Computed values

* FeYBN (No. 129): DFT (r2SCAN) field gradient Vzz (Y) -2.48 ×10²¹ V/m², field gradient's asymmetry (Y) 0.00, field gradient Vzz (Fe) -1.03 ×10²¹ V/m², field gradient's asymmetry (Fe) 0.00, field gradient Vzz (B) -1.36 ×10²¹ V/m², field gradient's asymmetry (B) 0.00